Formula & Symmetry & Theory & Remark & Photon energy at which the direct absorption coefficient reaches 1 μm⁻¹ [eV] & Computed absorption threshold measured from the band-gap energy [eV] & Photon energy at which the direct absorption coefficient reaches 10 μm⁻¹ [eV] & Direct absorption coefficient at 589 nm [per μm] & Limiting efficiency of a 0.5-micrometre-thick solar cell based on the direct absorption spectrum [%] \\
\hline
Cs4MgCl6 & R-3c & r2SCAN+rVV10 shifted to the HSE06 gap & - & 6.09 & 0.03 & 6.97 & 0.00 & 0.0 \\
trigonal LiGaUCl6 & P-31c & r2SCAN+U shifted to the HSE06 gap & - & 3.00 & 0.15 & 4.83 & 0.00 & 3.2 \\
monoclinic C2O2Cl4 & P2_1/c & r2SCAN+rVV10 shifted to the HSE06 gap & - & 6.36 & 0.03 & 6.66 & 0.00 & 0.0 \\
orthorhombic RbUTaO6 & Imma & r2SCAN shifted to the HSE06 gap + SOC & - & 3.48 & 0.22 & 4.37 & 0.00 & 1.2 \\
orthorhombic sodium uranate(V) & Pnma & r2SCAN+U shifted to the HSE06 gap & - & 4.93 & 1.16 & 5.23 & 0.00 & 0.0 \\
orthorhombic barium tetraborate & Pmn2_1 & r2SCAN shifted to the HSE06 gap & - & 9.13 & 0.40 & 9.56 & 0.00 & 0.0 \\
trigonal TlNiAsBr6 & P312 & r2SCAN+U+rVV10 shifted to the HSE06 gap & - & 3.03 & 0.19 & 3.77 & 0.00 & 3.8 \\
triclinic Na3Li3Mn2(CO3)2(PO4)2 & P1 & r2SCAN+U shifted to the HSE06 gap & - & 6.12 & 0.96 & 7.81 & 0.00 & 0.0 \\
monoclinic C3H12GaP & P2_1/m & r2SCAN+rVV10 shifted to the HSE06 gap & - & 6.40 & 0.28 & 6.79 & 0.00 & 0.0 \\
monoclinic PIO4 & C2/c & r2SCAN shifted to the HSE06 gap & - & 4.31 & 0.28 & 5.08 & 0.00 & 0.0 \\
triclinic MgB2H6 & P1 & r2SCAN shifted to the HSE06 gap & - & 6.59 & 0.04 & 6.66 & 0.00 & 0.0 \\
trigonal Cs3KAu6S5 & P31m & r2SCAN+rVV10 shifted to the HSE06 gap & - & 3.42 & 0.37 & 3.97 & 0.00 & 2.1 \\
CsTlHfF6 & P312 & r2SCAN shifted to the HSE06 gap & - & 6.42 & 0.18 & 6.43 & 0.00 & 0.0 \\
C10H12Br4CoN2 & P-1 & r2SCAN+rVV10 shifted to the HSE06 gap & - & 3.65 & 0.09 & 5.05 & 0.00 & 0.7 \\
monoclinic CrGe2F6 & C2/c & r2SCAN+U+rVV10 shifted to the HSE06 gap & - & 4.28 & 0.08 & 6.13 & 0.00 & 0.0 \\
orthorhombic CsYbI3 & Pnma & r2SCAN shifted to the HSE06 gap + SOC & - & 2.95 & 0.01 & 6.80 & 0.00 & 5.1 \\
BaB2S4 & P21/c & r2SCAN shifted to the HSE06 gap & - & 4.03 & 0.37 & 4.62 & 0.00 & 0.2 \\
Rb3Pr2YSe6 & C2/m & r2SCAN+rVV10 shifted to the HSE06 gap & 4f levels left out & 3.27 & 0.58 & 3.39 & 0.00 & 2.1 \\
rhombohedral EuGa2I6 & R3 & r2SCAN+rVV10 shifted to the HSE06 gap & - & 3.07 & 0.07 & 4.93 & 0.00 & 3.5 \\
triclinic C14H14Cl2FeN3O3 & P-1 & r2SCAN+rVV10 shifted to the HSE06 gap & - & 3.87 & 0.50 & 4.30 & 0.00 & 0.5 \\
monoclinic C4H8N2OS & P2_1/c & r2SCAN+rVV10 shifted to the HSE06 gap & - & 4.33 & 0.24 & 4.54 & 0.00 & 0.0 \\
monoclinic Y2CoAlO6 & P2_1/c & r2SCAN+U shifted to the HSE06 gap & - & 4.40 & 0.17 & 4.69 & 0.00 & 0.0 \\
tetragonal LiMgInF6 & P4_2nm & r2SCAN shifted to the HSE06 gap & - & 7.95 & 0.33 & 8.38 & 0.00 & 0.0 \\
monoclinic MgCoSi2O6 & C2/c & r2SCAN+U shifted to the HSE06 gap & - & 4.68 & 0.14 & 6.99 & 0.00 & 0.0 \\